[PBEsol ΔSCF on r2SCAN+rVV10 geometries] OH-terminated α-cristobalite SiO2(101) bearing 4.9 single Si–OH groups per square nanometer, O atom (in C6H20HfN3O3Zr; bonded to Hf and Zr) of the adsorbed product of the step Hf-O-H* + Zr(NMe2)4 → Hf-O-Zr(NMe2)3* + HNMe2 (earlier: HfCl4 binds at O-H and loses Cl as HCl, then H2O replaces the grafted group's Cl with OH, releasing HCl (three times)), coverage = 0.61/nm2 (remark: not checked against measurements; the product may have lower forms): EB(O 1s) − EB(O 1s of O bonded to 2 H in gas-phase H2O) = -4.29 eV
[LAK ΔSCF on r2SCAN geometries] amorphous InGaZnO4, O atom (of a hydroxyl; neighbours In at 2.15 Å (which has 6 O), Zn at 2.25 Å (5 O), In at 2.31 Å (6 O); H at 0.975 Å; 0.97 Å from the defect) at interstitial H (charge -1; as a hydroxyl; nearest metals Ga at 2.7 Å, In at 2.8 Å, In at 2.8 Å, Zn at 2.9 Å and In at 2.9 Å) (remark: a learned potential made the glass; it may ionize in a larger cell; metals trap two of the electrons, and in HSE06 such forms are almost never as stable as charge +1; without the cell's charged background, about 0.2 eV higher per unit of positive charge): core-electron binding energy shift ΔCEBE of O 1s from the O mean in the defect-free film = 0.87 eV
[r2SCAN ΔSCF] amorphous In-Ga-Zn oxide (In:Ga:Zn = 4:1:1), O atom (of a hydroxyl; neighbours In at 2.07 Å (which has 5 O), In at 2.16 Å (6 O); H at 0.999 Å; 1.0 Å from the defect) at interstitial H (charge +1; as a hydroxyl; nearest metals In at 2.7 Å, In at 2.8 Å, In at 2.9 Å, In at 3.0 Å and In at 3.1 Å) (remark: a learned potential made the glass; includes a lasting rearrangement of the glass; without the cell's charged background, about 0.2 eV higher per unit of positive charge): core-electron binding energy shift ΔCEBE of O 1s from the O mean in the defect-free film = 1.40 eV
[r2SCAN ΔSCF on r2SCAN+rVV10 geometries] bare anatase TiO2(101), O atom (in C5HF6O2; bonded to C, and to Ti of the surface; one of 2 alike) of reacted hexafluoroacetylacetone (enol) (split into C5HF6O2 (on Ti) and H (on O)), coverage 0.86 per nm² (remark: not checked against measurements; other products may be lower): core-level O 1s binding-energy shift (relative to O bonded to C in gaseous Hhfac) = -1.55 eV, initial-state part of the O 1s shift (relative to O bonded to C in gaseous Hhfac) = 0.03 eV, final-state (screening) part of the O 1s shift (relative to O bonded to C in gaseous Hhfac) = -1.58 eV
[PBEsol ΔSCF on HSE06 geometries] a-Al2O3-coated a-SiO2, O atom (bonded to 3 Al at 1.75 to 1.88 Å; 4.2 Å from the defect's centre; 5.3 Å into the amorphous Al2O3 from the interface) at interstitial H (charge +1; 5.1 Å into the amorphous Al2O3 from the interface) in a stack (remark: atoms' shifts narrowly missed their lab check; one small model of the interface; includes a wider rearrangement of the stack): core-level shift (CLS) of O 1s from its mean binding energy inside the pristine (defect-free) amorphous Al2O3 = 0.89 eV, initial-state contribution to the O 1s core-level shift relative to the mean line position inside defect-free amorphous Al2O3 = 0.94 eV, O 1s final-state shift, referenced to the mean peak position in the interior of the pristine amorphous Al2O3 = -0.05 eV
[r2SCAN ΔSCF on HSE06 geometries] Al2O3/Al0.25Ga0.75N(0001), O atom (bonded to 3 Al at 1.84 to 1.90 Å; 3.0 Å from the defect's centre; 5.3 Å into the amorphous Al2O3 from the interface at the Ga face (0001) of Al0.25Ga0.75N) at an O vacancy (charge 0; 4.8 Å into the amorphous Al2O3 from the interface at the Ga face (0001) of Al0.25Ga0.75N) in a stack (remark: atoms' shifts narrowly missed their lab check; one small model of the interface; the glass has partly ordered; atoms move off their sites): core-level shift (CLS) of O 1s from its mean binding energy inside the pristine (defect-free) amorphous Al2O3 = 0.03 eV
[LAK ΔSCF on r2SCAN geometries] amorphous In-Ga-O with In:Ga = 3:1, O atom (neighbours Ga at 1.83 Å (which has 4 O), Ga at 1.87 Å (4 O), In at 2.27 Å (6 O); 2.13 Å from the defect) at an O vacancy (charge +2; the missing O was bonded to 1 In and 2 Ga; nearest metals Ga at 2.0 Å, Ga at 2.1 Å, In at 2.2 Å, Ga at 3.2 Å and In at 3.2 Å) (remark: not checked against measurements; a learned potential made the glass; without the cell's charged background, about 0.2 eV higher per unit of positive charge): core-electron binding energy shift ΔCEBE of O 1s from the O mean in the defect-free film = 0.97 eV
[r2SCAN ΔSCF] monoclinic Ga2O3, silicon substituting for gallium neighboring an oxygen interstitial, charge -1, on the Ga site with 4 O at 1.84 to 1.87 Å, atom: O with 1 Si at 1.70 Å, 2 Ga at 1.90 to 2.02 Å and 1 O at 2.22 Å, part of the defect (remark: such values missed their lab check): O 1s core-level binding energy shift relative to the average over O sites in the perfect crystal = -1.86 eV, O 1s initial-state CLS vs. site-averaged O in the defect-free host = -2.17 eV, ΔEB(O 1s) due to final-state effects (vs. site-averaged O in the pristine host) = 0.31 eV
[PBEsol ΔSCF on r2SCAN geometries] monoclinic HfO2, interstitial rhodium, charge -1, atom: O with 1 Rh at 2.02 Å and 3 Hf at 2.10 to 2.19 Å, 2.0 Å from the defect (remark: such values missed their lab check): ΔEB(O 1s) relative to the same site in the perfect lattice = 0.32 eV, O 1s core-level binding energy shift relative to the average over O sites in the perfect crystal = 0.08 eV
[RPBE ΔSCF on r2SCAN+rVV10 geometries] clean Ir(111), O atom (bonded to O, and to Ir of the surface; one of 2 alike) of intact adsorbed O2, coverage = 0.98/nm2 (remark: not checked against measurements): O 1s chemical shift from oxygen bonded to 2 H in the free H2O molecule, vacuum-referenced by adding the adsorbate-free surface's work function = -3.71 eV
[HSE06 ΔSCF on r2SCAN geometries] non-crystalline In–Ga–Zn oxide with [In]:[Ga]:[Zn] = 2:2:1, O atom (neighbours Ga at 1.81 Å (which has 4 O), Zn at 2.00 Å (5 O), In at 2.16 Å (5 O); 2.41 Å from the defect) at interstitial H (charge -1; as H on metal; nearest metals Zn at 1.6 Å, In at 2.1 Å, Ga at 2.7 Å, In at 2.8 Å and In at 3.3 Å) (remark: not checked against measurements; a learned potential made the glass; usually not the lowest form at this charge; includes a lasting rearrangement of the glass; without the cell's charged background, about 0.2 eV higher per unit of positive charge): core-electron binding energy shift ΔCEBE of O 1s from the O mean in the defect-free film = -0.70 eV
[r2SCAN ΔSCF on r2SCAN+rVV10 geometries] (2×1)-reconstructed Si(100) surface with one Si–NH2 and one Si–H per dimer, all Si–NH2 on the same side of the row, O atom (in ClMoO2; bonded to Mo; one of 2 alike) of the adsorbed product of the step N-H* + MoO2Cl2 → N-MoO2Cl* + HCl, coverage = 0.85/nm2 (remark: not checked against measurements; the product may have lower forms; less sure, as electrons probably drifted into a level that the hole pulls down): O 1s XPS chemical shift referenced to the O atom bonded to Mo in the free MoO2Cl2 molecule = -3.36 eV, final-state contribution to the O 1s core-level shift relative to O bonded to Mo in gas-phase MoO2Cl2 = -1.94 eV
[r2SCAN ΔSCF on HSE06 geometries] HfO2/SiO2 on Si(001) (model 2), O atom (bonded to 1 Si at 1.64 Å and 2 Hf at 2.10 to 2.40 Å; 1.3 Å into the amorphous SiO2 from the SiO2/HfO2 interface nearest the channel's upper face) in a stack (remark: atoms' shifts narrowly missed their lab check; one small model of the interface): O 1s core-level shift relative to the mean binding energy inside the amorphous SiO2 on the channel's top face = -0.47 eV
[r2SCAN ΔSCF] amorphous In-Ga-Zn oxide (In:Ga:Zn = 2:1:1), O atom (neighbours Ga at 1.89 Å (which has 4 O), In at 2.11 Å (6 O), Zn at 2.14 Å (4 O), In at 2.25 Å (6 O); 3.95 Å from the defect) at an O vacancy (charge +2; the missing O was bonded to 2 In, 1 Ga and 1 Zn; nearest metals Zn at 2.2 Å, Ga at 2.4 Å, In at 2.4 Å, In at 2.6 Å and Zn at 3.5 Å) (remark: not checked against measurements; a learned potential made the glass; without the cell's charged background, about 0.2 eV higher per unit of positive charge): core-electron binding energy shift ΔCEBE of O 1s from the O mean in the defect-free film = 0.40 eV
[PBEsol ΔSCF on r2SCAN geometries] sinoite (Si2N2O), oxygen-on-nitrogen antisite defect neighboring interstitial hydrogen, charge 0, atom: O with 2 Si at 1.63 Å, part of the defect (remark: such values missed their lab check): O 1s core-level shift relative to the perfect crystal = 0.26 eV
[LAK ΔSCF on r2SCAN geometries] amorphous In-Zn-O with In:Zn = 1:1, O atom (neighbours Zn at 1.93 Å (which has 4 O), Zn at 1.96 Å (2 O), Zn at 1.97 Å (5 O), In at 2.12 Å (5 O); 3.06 Å from the defect) at an O vacancy (charge 0; the missing O was bonded to 1 In and 3 Zn; nearest metals Zn at 1.4 Å, Zn at 1.8 Å, Zn at 1.9 Å, In at 2.3 Å and Zn at 3.0 Å) (remark: not checked against measurements; a learned potential made the glass): core-electron binding energy shift ΔCEBE of O 1s from the O mean in the defect-free film = 0.17 eV
[PBEsol ΔSCF on r2SCAN geometries] α-Al2O3 [R-3c], Na on Al's site, charge -2, atom: O with 3 Al at 1.77 to 1.87 Å and 1 Na at 2.04 Å, 2.0 Å from the defect (remark: such values missed their lab check): O 1s core-level shift relative to the perfect crystal = -1.70 eV
[PBEsol ΔSCF on r2SCAN geometries] monoclinic ZrO2, interstitial nitrogen, charge -1, on the O site with 3 Zr at 2.05 to 2.16 Å, atom: O with 1 N at 1.49 Å and 3 Zr at 2.21 to 2.28 Å, 1.5 Å from the defect (remark: such values missed their lab check): ΔEB(O 1s) relative to the same site in the perfect lattice = 1.49 eV, O 1s core-level binding energy shift relative to the average over O sites in the perfect crystal = 1.27 eV
[r2SCAN ΔSCF] m-HfO2(010) with TiN(001) top and bottom electrodes, O atom (bonded to 1 Ti at 2.02 Å and 2 Hf at 2.02 to 2.09 Å; 2.7 Å from the defect's centre; 2.0 Å into the monoclinic HfO2(010) from the electrode's outer plane) at C on O's site (2.2 Å into the monoclinic HfO2(010) from the electrode's outer plane) in a stack (remark: atoms' shifts narrowly missed their lab check; one small model of the interface; the stack has a lower, rebuilt form; includes a wider rearrangement of the stack; the shift's zero is unsure by a few tenths of an eV): O 1s XPS chemical shift relative to the average binding energy 3–5.5 Å from the metal electrode in defect-free monoclinic HfO2(010) = -0.96 eV
[r2SCAN ΔSCF] cuprite Cu2O, nitrogen substituting for oxygen neighboring interstitial hydrogen, charge 0, atom: O with 4 Cu at 1.83 to 1.87 Å, 3.3 Å from the defect (remark: such values missed their lab check): O 1s core-level shift relative to the perfect crystal = -0.13 eV, initial-state O 1s binding-energy shift with respect to the pristine crystal = -0.10 eV, core-hole screening component of the oxygen 1s XPS chemical shift vs. the defect-free crystal = -0.03 eV
[HSE06 ΔSCF on r2SCAN geometries] bixbyite In2O3 [Ia-3], Si on In's site next to a vacancy of In, charge -2, on the In site with 6 O at 2.18 Å and the In site with 6 O at 2.13 to 2.23 Å, atom: O with 1 Si at 1.63 Å and 2 In at 2.13 to 2.41 Å, 1.6 Å from the defect (remark: such values missed their lab check): O 1s core-level shift relative to the perfect crystal = -0.25 eV
[r2SCAN ΔSCF on HSE06 geometries] HfO2 on (001) silicon, O atom (bonded to 4 Hf at 2.05 to 2.27 Å; 2.6 Å from the defect's centre; 4.4 Å into the amorphous HfO2 from the interface) at an O vacancy (charge 0; 4.2 Å into the amorphous HfO2 from the interface) in a stack (remark: atoms' shifts narrowly missed their lab check; one small model of the interface): O 1s core-level shift relative to the same atom in the defect-free structure = -0.01 eV
[LAK ΔSCF on r2SCAN geometries] non-crystalline In–Ga–Zn oxide with [In]:[Ga]:[Zn] = 2:1:3, O atom (of a hydroxyl; neighbours Zn at 2.07 Å (which has 5 O), In at 2.23 Å (6 O), In at 2.30 Å (6 O); H at 0.986 Å; 0.99 Å from the defect) at interstitial H (charge +1; as a hydroxyl; nearest metals In at 2.3 Å, Zn at 2.5 Å, In at 2.6 Å, Zn at 3.0 Å and In at 3.1 Å) (remark: a learned potential made the glass; without the cell's charged background, about 0.2 eV higher per unit of positive charge): core-electron binding energy shift ΔCEBE of O 1s from the O mean in the defect-free film = 1.15 eV
[r2SCAN ΔSCF on HSE06 geometries] SiO2/Si(001) stack (structure 4), O atom (bonded to 1 Si at 1.53 Å; 0.0 Å from the defect's centre; 7.5 Å into the amorphous SiO2 from the interface) at an O dangling bond (backed by one Si) (charge -1; 7.5 Å into the amorphous SiO2 from the interface) in a stack (remark: atoms' shifts narrowly missed their lab check; one small model of the interface): core-level shift (CLS) of O 1s from its mean binding energy inside the pristine (defect-free) amorphous SiO2 = -5.40 eV
[HSE06 ΔSCF on r2SCAN+rVV10 geometries] hydroxylated hexagonal La2O3(0001) surface at a coverage of 10.0 OH nm⁻², surface O atom (bonded to 3 La, and to Hf of the adsorbate; 0.9 Å below the adsorbate-free surface's top heavy atom) beside the adsorbed product of the step O-H* + HfCl4 → O-HfCl3* + HCl, coverage = 0.83/nm2 (remark: its lab check passed, but had no case like this; one of several forms of this termination; the surface is metastable, as it has a lower form; the substrate's O line converged slowly; the product may have lower forms; a little less sure, as it converged slowly): O 1s chemical shift referenced to the substrate's own O 1s line = 1.07 eV
[PBEsol ΔSCF on r2SCAN+rVV10 geometries] (0001) face of SiC (4H polytype) bearing one OH per uppermost Si atom, O atom (bonded to O and Si of the surface) of reacted atomic O (turned into HO2 (with OH from the slab, on Si)), coverage = 1.02/nm2 (remark: not checked against measurements; an idealized termination; other products may be lower; less sure, as electrons probably drifted into a level that the hole pulls down): EB(O 1s) − EB(O 1s of O bonded to 2 H in gas-phase H2O) = -2.35 eV
[LAK ΔSCF on r2SCAN geometries] non-crystalline In–Ga–Zn oxide with [In]:[Ga]:[Zn] = 1:3:6, O atom (of a hydroxyl; neighbours Zn at 2.08 Å (which has 5 O), Zn at 2.15 Å (5 O), In at 2.32 Å (6 O); H at 0.966 Å; 0.97 Å from the defect) at interstitial H (charge +1; as a hydroxyl; nearest metals Zn at 2.5 Å, Zn at 2.5 Å, Zn at 2.5 Å, In at 2.6 Å and Zn at 3.1 Å) (remark: a learned potential made the glass; without the cell's charged background, about 0.2 eV higher per unit of positive charge): core-electron binding energy shift ΔCEBE of O 1s from the O mean in the defect-free film = 1.36 eV
[RPBE ΔSCF on r2SCAN+rVV10 geometries] half-monolayer (2×1) phase of O in triply coordinated sites on Mo(110), O atom (bonded to C and Al, and to 2 Mo of the surface) of intact adsorbed AlMe2(OiPr), coverage = 0.89/nm2 (remark: not checked against measurements; at best metastable, as a reacted form is lower): core-level O 1s binding-energy shift (relative to O bonded to C and Al in gaseous AlMe2(OiPr), after adding the adsorbate-free surface's work function) = -0.11 eV